{"formula": "clean (111) surface of iridium", "case": "surface Ir atom (bonded to H and 9 Ir; level with the adsorbate-free surface's top heavy atom; one of 2 alike) beside reacted Si2H6 (split into H2Si2 (on Ir) and 4 × H (on Ir)), surface coverage 0.98 nm⁻²", "xc": "PBEsol ΔSCF on r²SCAN+rVV10 geometries", "remark": "its lab check passed, but had no case like this; other products may be lower", "binding energy of the Ir 4f7/2 photoemission line (zero at the Fermi level, calibrated using one measured line) [eV]": 60.36, "Ir 4f7/2 core-level shift with respect to the substrate line [eV]": -0.45}